compound, space group, system, functional, remark, result
ferroelectric orthorhombic zirconia, -, Gd-on-Zr substitution, HSE06, -, "distance from the Gd atom to its nearest neighbour, O (charge +1) 2.14 Å; displacement of the Gd atom from the lattice site (charge +1) 0.25 Å; distance from the Gd atom to its nearest neighbour, O (charge -1) 2.19 Å; displacement of the Gd atom from the lattice site (charge -1) 0.06 Å"
HfZrO4, Cmmm, Gd on Hf's site, r2SCAN, -, "distance from the Gd atom to its nearest neighbour, O (charge 0) 2.20 Å; displacement of the Gd atom from the lattice site (charge 0) 0.17 Å"
A-type lanthanum oxide, -, Gd-on-La substitution, HSE06, this charge state isn't settled, "distance from the Gd atom to its nearest neighbour, O (charge -2) 2.23 Å; displacement of the Gd atom from the lattice site (charge -2) 0.09 Å"
α-quartz silica, P3221, Gd-on-Si substitution, DD-RSH-CAM, -, "distance from the Gd atom to its nearest neighbour, O (charge +3) 2.08 Å; displacement of the Gd atom from the lattice site (charge +3) 2.50 Å; distance from the Gd atom to its nearest neighbour, O (charge +1) 2.10 Å; displacement of the Gd atom from the lattice site (charge +1) 1.57 Å; distance from the Gd atom to its nearest neighbour, O (charge 0) 2.05 Å; displacement of the Gd atom from the lattice site (charge 0) 0.27 Å"
zircon (ZrSiO4), -, Gd-on-Si substitution, r2SCAN, -, "distance from the Gd atom to its nearest neighbour, O (charge +3) 2.04 Å; displacement of the Gd atom from the lattice site (charge +3) 1.56 Å; distance from the Gd atom to its nearest neighbour, O (charge +2) 2.06 Å; displacement of the Gd atom from the lattice site (charge +2) 1.37 Å; distance from the Gd atom to its nearest neighbour, O (charge 0) 2.05 Å; displacement of the Gd atom from the lattice site (charge 0) 0.64 Å"
indium gallium zinc oxide (ZnInGaO4), R3m, Gd-on-In substitution, r2SCAN, this charge state isn't settled, "distance from the Gd atom to its nearest neighbour, O (charge +1) 2.27 Å; displacement of the Gd atom from the lattice site (charge +1) 0.20 Å"
ordered inverse spinel zinc orthostannate, P4122, "Gd-on-Zn substitution, substitutional on Wyckoff letter c (multiplicity 4), oxygen coordination number 4, mean neighbour distance 1.99 Å", DD-RSH-CAM, -, "distance from the Gd atom to its nearest neighbour, O (charge +1) 2.14 Å; displacement of the Gd atom from the lattice site (charge +1) 0.02 Å"
β-gallium oxide, -, "Gd-on-Ga substitution, Wyckoff letter i, multiplicity 4, bonded to 6 O, mean bond length 2.00 Å", r2SCAN, this charge state isn't settled, "distance from the Gd atom to its nearest neighbour, O (charge +1) 2.16 Å; displacement of the Gd atom from the lattice site (charge +1) 0.28 Å"